Computed values

Task: estimate the r²SCAN molecular dynamics result for the recoil ejection of OH from the surface of fluorinated monoclinic HfO2(001), with 7.6 bridging F per nm², then modified (added HF: 0.9 per nm²) (kick along the outward normal to the group OH as a whole, which has 2 O-Hf bonds to the surface and whose O lies 0.96 Å below the highest atom, 1.06 nm² cell at 0 K, one trajectory after a recoil of 7.634 eV).
Answer: atomic-sphere magnetic moment of the OH group at t = 5.96 fs 0.00 μ_B, atomic-sphere magnetic moment of the OH group at t = 12.97 fs 0.00 μ_B, atomic-sphere magnetic moment of the OH group at t = 21.56 fs 0.00 μ_B, atomic-sphere magnetic moment of the OH group at t = 33.56 fs 0.47 μ_B, atomic-sphere magnetic moment of the OH group at t = 46.82 fs 0.58 μ_B and atomic-sphere magnetic moment of the OH group at t = 63.74 fs 0.64 μ_B

Task: estimate the rev-vdW-DF2//r²SCAN+rVV10 result for the ligand transfer F* + HCl → Cl* + HF, which hands Cl to a top Pb atom (originally bonded to 7 F) on β-PbF2(111) surface (1.35 nm² surface cell) (remark: not checked against measurements; may include a rearrangement of the surface; other bonds change too).
Answer: reaction energy from the separated reactants to the separated products 0.12 eV